First-principles data

MoSi2-type Hf₂Cu (110) surface, 4.4 Å thin film by PBE (remark: doubtful: it includes the strain energy of another functional's geometry) => surface energy 1.91 J/m²
orthorhombic Na₂CrO₄ (Cmcm), substitutional Cd impurity at the Na site (4-fold site), sublattice concentration 1/12 by PBE => net spin moment of the cell 1 μB, largest spin moment on one atom 0.357 μB
beta-quartz-type BeF₂ (101̄1) surface, 10.0 Å thin film by HSE06 => calculated band gap 8.44 eV
triclinic Ga₄Al₃As₇ (P1), substitutional Se impurity at the As site (site 6 of 7), sublattice concentration 1/14 by PBE => calculated widest gap near the Fermi level 1.224 eV, calculated gap between filled and empty levels 0.000 eV
orthorhombic Ti₂Ta₂NbVC₆ (Amm2), neutral C vacancy defect (site 5 of 6), 24-site supercell by PBEsol (remark: doubtful: it relaxed to a cell whose proportions differ from the given one's by over 8%) => density of states within about 0.4 eV of the Fermi level 0.390 states/eV per atom
TiSi, film, in (010) orientation,, ~8 Å thick by SCAN => work function 3.60 eV
tetragonal TlInSe₂ (101) surface (I4/mcm), 7.6 Å thin film by HSE06 => electron affinity 3.36 eV
monoclinic Ga₃Al₂As₂Sb₃ (Cm), neutral Sb antisite on the As site, 30-site supercell by PBEsol => mean outward shift of the defect site's first shell of neighbours 0.140 Å, largest shift of a host atom 0.156 Å
ZrSnSe4 (C2/m), sheet, 4 layers by PBE+D3(BJ) => density of states within about 0.2 eV of the Fermi level 0.256 states/eV per atom
rock-salt TaC (Fm-3m), neutral C vacancy, 32-atom cell, C-rich by PET-OMat-S (machine-learned potential) => defect formation energy 0.26 eV
Cr₂I₃Br₃, ultrathin sheet by PBE => net moment 0.75 μB per atom
monoclinic TiVSi₄ (001) surface (P2/c), 5.8 Å thin film by LDA => density of states within about 0.2 eV of the Fermi level 0.647 states/eV per atom